Calculated properties

r2SCAN meta-GGA gives monoclinic MgNZr$_3$ [C2/m] a reflectance (450 nm) of 51 %, a reflectance (550 nm) of 53 %, a reflectance (633 nm) of 54 % and a reflectance (650 nm) of 54 %. r2SCAN meta-GGA predicts that monoclinic Ag$_3$Ir$_2$LiO$_6$ [C2/m] has a reflectance (450 nm) of 33 %, a reflectance (550 nm) of 30 %, a reflectance (633 nm) of 29 % and a reflectance (650 nm) of 28 %. r2SCAN+rVV10 predicts that monoclinic Bi$_2$Ir [P2$_1$/c] has a reflectance (450 nm) of 55 %, a reflectance (550 nm) of 53 %, a reflectance (633 nm) of 51 % and a reflectance (650 nm) of 51 %. r2SCAN meta-GGA gives orthorhombic AlPd$_8$Sb$_2$ [Immm] a reflectance (450 nm) of 54 %, a reflectance (550 nm) of 59 %, a reflectance (633 nm) of 61 % and a reflectance (650 nm) of 61 %.